Computed values

## Hf3Te2 (I4/mmm, no. 139), ε_biax = +0.75% in the (001) plane
r2SCAN results
electronic DOS in a window of about ±0.2 eV centered on the Fermi energy: 0.455 states/eV per atom

## FeCo2PdN (P4/mmm, no. 123)
PBEsol+SOC results
electronic DOS in a window of about ±0.2 eV centered on the Fermi energy: 0.947 states/eV per atom
highest spin moment of any atom: 2.717 Bohr magnetons
maximum absolute site-resolved orbital moment m_orb: 0.063 Bohr magnetons

## Zr3Ti3Ge2Sb (P-62m, no. 189)
LDA results
electronic DOS in a window of about ±0.2 eV centered on the Fermi energy: 0.472 states/eV per atom

## fluorite-type FeSi2, ε_biax = -1% in the (111) plane
PBEsol results
electronic DOS in a window of about ±0.2 eV centered on the Fermi energy: 0.859 states/eV per atom
mean Fermi velocity ⟨vF⟩: 4.071 10⁵ m/s
total energy per atom referenced to zero strain: 1.311 meV/atom
mean in-plane stress (negative in compression): -1.594 GPa

## Ta2Nb2CN3 (Amm2)
PBEsol results
electronic DOS in a window of about ±0.2 eV centered on the Fermi energy: 0.400 states/eV per atom
G_VRH: 217.6 GPa
VRH Young's modulus: 536.7 GPa
Poisson's ratio (Voigt–Reuss–Hill average): 0.233
polycrystalline longitudinal sound velocity: 7.346 km/s
transverse wave speed cT in a polycrystalline solid: 4.334 km/s

## Zr2CS MAX phase, ε_biax = -1.5% in the (10-10) plane
mBEEF results
electronic DOS in a window of about ±0.2 eV centered on the Fermi energy: 0.204 states/eV per atom

## PdZn2 (P-3m1, no. 164)
HSE06 results
electronic DOS in a window of about ±0.2 eV centered on the Fermi energy: 0.270 states/eV per atom
mean Fermi velocity ⟨vF⟩: 10.65 10⁵ m/s

## CuGaAl2 (Cmcm, no. 63)
HSE06 results
electronic DOS in a window of about ±0.2 eV centered on the Fermi energy: 0.325 states/eV per atom

## Sc4RuCo (I422, no. 97)
HSE06 results
electronic DOS in a window of about ±0.2 eV centered on the Fermi energy: 0.659 states/eV per atom

## TiTaNbRu3 (P3m1)
HSE06 results
electronic DOS in a window of about ±0.2 eV centered on the Fermi energy: 0.768 states/eV per atom

## HfTaGaC (P-3m1), +0.5% biaxial strain in the (11-20) plane
r2SCAN+SOC results
electronic DOS in a window of about ±0.2 eV centered on the Fermi energy: 0.287 states/eV per atom
total energy per atom referenced to zero strain: 0.834 meV/atom
mean in-plane stress (negative in compression): 1.804 GPa

## LaCu3 (R-3m, no. 166), using the SrCu3 cell parameters
PBEsol results
electronic DOS in a window of about ±0.2 eV centered on the Fermi energy: 0.693 states/eV per atom
mean Fermi velocity ⟨vF⟩: 4.184 10⁵ m/s
Drude plasma energy ħω_p averaged over directions: 4.535 eV
intraband plasma energy for polarisation parallel to the basal plane: 4.972 eV
bare c-axis plasma frequency ωp,c: 3.502 eV
directionally averaged resistivity–mean free path product: 11.72 10⁻¹⁶ Ω m²